Crystal & Space group & Case & Functional & Remark & Result \\
\hline
CH₃C(CH₂)(O)C(CH)CH₂(ads) → CH₃C(CH)(O)C(CH)CH₂(ads) + H(ads) on the Ru(101̄1) surface & - & - & rev-vdW-DF2 & this method missed its lab check & activation barrier from the adsorbed reactant 0.65 eV \\
the reaction Ni(CH2CHCH2)(Cp)* → Ni(CH2CHCH)(Cp)* + H* on Ni/Si-terminated NiSi(111) precovered with 2.6 Si per nm² & - & 1.16 nm² cell & RPBE//rev-vdW-DF2 & - & activation barrier from the adsorbed reactant 1.14 eV; energy of the transition state relative to the gas-phase reactant 0.70 eV \\
Si-I & - & Te(Si)–As(Si), in the q = +1 charge state & r²SCAN & such values missed their lab check; one k-point can split like atoms by about 0.3 eV; the frozen core may make Si's shifts 10 to 20% too large & initial-state Si 2p binding-energy shift from the perfect crystal (mean over 3 atoms 4.9 Å from the defect's centre) 0.17 eV \\
Y,Ge-codoped m-ZrO₂ (P21/c), 12.5% Y and 6.25% Ge per cation site, compensating V_O on 3.12% of O sites & - & unstressed, disorder represented by a single Zr₂₆Y₄Ge₂O₆₂ quasirandom cell & GGA-PBEsol & not checked against measurements & shortest edge of the pseudocubic cell 5.152 Å; middle edge of the pseudocubic cell 5.183 Å; longest edge of the pseudocubic cell 5.352 Å \\
the reaction CHCCHCHC* → CCHCHC* + CH* on Rh(111) & - & - & harmonic transition-state theory on optB88-vdW//rev-vdW-DF2 & the same calculation in rev-vdW-DF2 missed its lab check on barriers & log10 of the forward rate constant in s⁻¹ (200 °C) 3.6; log10 of the forward rate constant in s⁻¹ (300 °C) 5.1; log10 of the forward rate constant in s⁻¹ (400 °C) 6.3; log10 of the backward rate constant in s⁻¹ (300 °C, per site at unit coverages) 2.8 \\
reaction Al(acac)(CH3)* → Al(CH3)* + acac* on Co(0001) & - & acac: acetylacetonate & rev-vdW-DF2 & this method puts whole depositions too far uphill & reaction energy (each species adsorbed separately) 0.80 eV \\
amorphous 1:3:6 indium-gallium-zinc oxide & - & O atom (bonded to 1 In, 1 Ga and 2 Zn at 1.85 to 2.63 Å), quenched sample no. 2, free of defects & r²SCAN & such values missed their lab check; a learned potential made the glass & quadrupole coupling C_Q of ¹⁷O 2.85 MHz; field-gradient asymmetry η 0.53 \\
the reaction SiBr2Cl2* → SiBrCl2* + Br* on Si-terminated TiSi(210) (axes b < c < a) & - & - & rev-vdW-DF2 & the saddle is mainly another motion than the bond's breaking & Si-Br distance in the transition state (breaking bond) 2.29 Å; magnitude of the transition state's imaginary frequency (rigid slab) 29 cm-1; net Bader charge on the adsorbate in the transition state -0.14 e; zero-point correction to the forward barrier -0.01 eV \\
bare Cu(111) slab & - & NH3 adsorbed on a full inhibitor layer of acetic acid (bound by AcOH → C2H3O2* + ½ H2; 6.7 per nm²), 1.48 nm² supercell & rev-vdW-DF2//r2SCAN+rVV10 & r2SCAN+rVV10 missed its lab check on layers' densities and losses; includes a rearrangement of the surface & molecular adsorption energy (negative if bound) -0.33 eV \\
alpha-quartz SiO₂ & P3₂21 & N(O)–As(Si), most stable geometry for each charge state & DD-r2SCAN & not checked against measurements & relaxation volume (charge 0) -0.2 Å³; slope of the formation energy with tensile biaxial strain in the (001) plane (charge 0) 4 meV/%; slope of the formation energy with tensile strain under uniaxial stress along [100] (charge 0, minimum over orientations) -3 meV/%; slope of the formation energy with tensile strain under uniaxial stress along [100] (charge 0, maximum over orientations) 12 meV/% \\
wurtzite CdSe & P63mc & interstitial N & HSE & a lower state may be missing; spin-orbit coupling matters here, and is left out; a charge may not be stable; this method missed its lab check & transition level above valence band (0/-1) 1.56 eV; transition level below conduction band (0/-1) 0.02 eV \\
reaction Mo((CH3)3CN)2(N(CH3)2)* → Mo((CH3)3CN)2* + N(CH3)2* on Si-terminated Mo3Si(110) & - & - & r2SCAN+rVV10//rev-vdW-DF2 & the same calculation in rev-vdW-DF2 missed its lab check & activation barrier from the adsorbed reactant 0.50 eV \\
CH₃CH₂C* ⟶ CH₃CHC* + H* at the Si-terminated (011) facet of PtSi (lattice constants b < a < c) & - & - & rev-vdW-DF2 & the surface itself rearranges & C-H distance in the transition state (breaking bond) 1.70 Å; magnitude of the transition state's imaginary frequency (rigid slab) 384 cm-1; net Bader charge on the adsorbate in the transition state -1.26 e; zero-point correction to the forward barrier -0.17 eV \\
the gas-phase dissociative electron attachment e⁻ + AlH3(CO) → AlH2(CO) + H⁻ & - & - & r2SCAN-D4//ωB97X-D3(BJ) & not checked against measurements & thermochemical threshold energy at 0 K 2.21 eV \\
polar Pca2₁ phase of Hf₀.₅Zr₀.₅O₂ doped with N on 3.12% of anion sites and compensated by vacancies on 1.56% of O sites & - & stress-free, single Hf₁₆Zr₁₆O₆₁N₂ special quasirandom structure, collective polarization reversal through the Pbcm intermediate with oxygen crossing the cation planes & r2SCAN+rVV10 & this method missed its lab check; real films switch at far lower fields & intrinsic coercive field from the path's steepest slope (forward) 17.8 MV/cm; intrinsic coercive field from the path's steepest slope (backward) 17.1 MV/cm \\
4-formula-unit SrTiO₃ perovskite supercell with 3 Ba substituted for Sr & - & lowest arrangement found, (110) film at -2% biaxial strain, space group Pmm2, pseudocubic axes a ≤ b & DFT-LDA & not checked against measurements; for one orientation of the dopants; the cell is polar, so this may be a frozen ferroelectric's response; omits the quantum motion that keeps real SrTiO3 non-polar; includes local shifts around the defects & ionic polarization from formal charges 14.5 μC/cm² \\
gaseous [CuI]2 & - & name: copper monoiodide dimer & r2SCAN-D4//ωB97X-D3(BJ) & - & vertical ionization energy 8.32 eV \\
an O vacancy holding one H in amorphous In-Sn-Zn oxide (In:Sn:Zn = 3:1:2) & - & charge +1, with H bonded to Sn at 1.89 Å, Sn at 2.19 Å, and 2.55 Å from the nearest O & r²SCAN & a learned potential made the glass; this method's wavenumbers just missed their lab check & highest harmonic wavenumber of H 1319 cm-1; Bader charge of H -0.47 e \\
aqueous half-reaction [RuO2F2(OH)]⁻ + H2O + 2 H⁺ + 2 e⁻ ⇌ [RuF2(OH)3(H2O)]⁻ & - & - & r2SCAN-D4/SMD//B3LYP-D4 with no outer waters & the same calculation in ωB97M-V/SMD missed its lab check; the method's mean absolute error on like measurements is 0.26 V & standard reduction potential vs SHE 0.67 V \\
aqueous reaction Si(CH3)3(OSi(CH3)2(OSi(CH3)3)) + H2O → Si(OH)(CH3)3 + Si(CH3)3(OSi(OH)(CH3)2) & - & undissociated species, c = 1 mol/L, pure H2O as implicit solvent only & LC-ωPBE-D3(BJ)/SMD//B3LYP-D4 & checked against only a few measurements & Gibbs energy of reaction at 25 °C 10.5 kJ/mol \\
gas-phase dissociative electron attachment e⁻ + In(EtCp)Me2 → InMe2⁻ + EtCp & - & - & PBE0-D3(BJ)//ωB97X-D3(BJ) & not checked against measurements & thermochemical threshold energy at 0 K 1.31 eV \\
gas-phase ligand exchange Si(CH3)3(N(CH3)2) + Si2H6 → SiH(CH3)3 + CH3N(CH3)SiH2SiH3 & - & - & ωB97X-D3(BJ) & - & Si-N distance (reacting bond in the first reactant) 1.74 Å; Si-N Mayer bond order (reacting bond in the first reactant) 1.07; Hirshfeld charge on the Si in the first reactant 0.41 e; Si-H distance (reacting bond in the second reactant) 1.49 Å; Si-H Mayer bond order (reacting bond in the second reactant) 0.95; Hirshfeld charge on the Si at the reaction site in the second reactant 0.2 e \\
SiI₃CH₃* → SiI₂CH₃* + I* on the Si-terminated tetragonal MoSi₂(112) surface & - & - & rev-vdW-DF2 & not checked against measurements & reaction energy (each species adsorbed separately) -1.47 eV \\
the reaction Zn(C2H5)* + IrF6* → Zn(C2H5)F* + IrF5* on Ir(111) & - & - & harmonic transition-state theory on optB88-vdW//rev-vdW-DF2 & the same calculation in rev-vdW-DF2 missed its lab check on barriers & log10 of the backward rate constant in s⁻¹ (300 °C, per site at unit coverages) -0.4 \\
Mn on the Sc sublattice at the Σ3 (112)[11̄0] symmetric tilt GB of Cu3Au-structured Al₃Sc & - & Γ = 1/1.64 atoms/nm² & GGA-PBEsol & not checked against measurements & segregation energy from a substitutional site in bulk Al3Sc (negative if bound) (most stable site) -0.98 eV \\
H interstitial in 4:1:1 (In:Ga:Zn) amorphous In-Ga-Zn oxide & - & 174-atom cell, configuration 1 & DD-PBE0 + transition-state theory with r2SCAN prefactors & a learned potential made the glass; the activation energy is too high, to judge by measurements & activation energy of the defect's diffusivity (charge +1, 100 to 400 °C) 1.57 eV; log10 of the diffusivity's Arrhenius prefactor in cm²/s (charge +1, 100 to 400 °C) -1.1 \\
surface reaction Si₃H₈_ads + Br_ads → SiH₃SiH₂SiH₂_ads + HBr_ads on Si-terminated Mo₅Si₃(110) & - & - & harmonic transition-state theory on r2SCAN+rVV10//rev-vdW-DF2 & the same calculation in rev-vdW-DF2 missed its lab check on barriers; a bond is so stretched that an adsorbate may be little more than its pieces; only an estimate, as no saddle converged; a reactant or product has no intact minimum & log10 of the backward rate constant in s⁻¹ (300 °C, per site at unit coverages) 12.8 \\
ZnInGaO₄ & R3m & point defect Hf(Ga) & HSE06 + a hydrogenic model with r2SCAN's band mass & spin-orbit coupling matters here, and is left out; less sure for a partly filled d or f shell; the host's gap may be too narrow; this method missed its lab check & transition level above valence band (+1/0) 3.01 eV; transition level below conduction band (+1/0) 0.03 eV \\
HfO₂:Cr (Pca2₁, 18.8% cation-site substitution, 4.69% of O sites vacant for charge balance) & - & 0 GPa, Hf₂₆Cr₆O₆₁ quasirandom supercell, single configuration, single domain, 1-axis on the long axis, 3-axis on the polarization vector as defined from cubic fluorite & r²SCAN & not checked against measurements & elastic constant C44 82 GPa; elastic constant C55 47 GPa; elastic constant C66 86 GPa \\
N-doped amorphous In-Ga-O (one N_O, In:Ga = 1:1) & - & 4-fold O site, pre-defect distances 1.82/2.01 Å to Ga and 2.16/2.20 Å to In & DD-PBE0 & a learned potential made the glass; not checked against measurements, and a related check on crystals missed; a single hole may be bound too weakly; one site in one model; includes a lasting rearrangement of the glass & effective correlation energy U -1.07 eV \\
an adatom of H on the S face on free-standing monolayer MoSSe (Janus 2H) & - & - & HSE & a charge is only barely stable & most stable charge with Fermi level in mid gap 1 e; highest stable charge 1 e; lowest stable charge -1 e \\
gaseous YCp & - & name: (cyclopentadienyl)yttrium & binary-encounter-Bethe (BEB) theory on Hartree-Fock orbitals with an ωB97M-V threshold & not checked against measurements; Hartree-Fock's electronic state may differ from DFT's; a ground state's spin is unsure & total electron-impact ionization cross section at 50 eV 16.6 Å²; total electron-impact ionization cross section at 70 eV 16.6 Å²; total electron-impact ionization cross section at 100 eV 15.6 Å²; total electron-impact ionization cross section at 200 eV 11.8 Å²; total electron-impact ionization cross section at 500 eV 6.77 Å²; total electron-impact ionization cross section at 1000 eV 4.07 Å² \\